According to hybrid DFT (HSE06), monoclinic C$_{15}$H$_{18}$O$_{7}$ [P2$_{1}$] has a calculated direct band gap of 5.05 eV and a calculated band gap in the presence of spin-orbit coupling of 5.03 eV.